Y atom occupying an Ru site in amorphous Ru<sub>46</sub>W<sub>28</sub>N<sub>26</sub>, mean over sites; r2SCAN meta-GGA (remark: not checked against measurements; a learned potential made the glass; the glass settled further at some sites; only 1 site gave a value; sites were chosen for an easy hop of the host's atom); jump barrier into an adjacent ruthenium vacancy 0.45 eV
Zr atom occupying an Ru site in amorphous Ru<sub>50</sub>Zr<sub>50</sub>, mean over sites; RPBE on r²SCAN geometries (remark: not checked against measurements; a learned potential made the glass; only 1 site gave a value; sites were chosen for an easy hop of the host's atom); jump barrier into an adjacent ruthenium vacancy 0.95 eV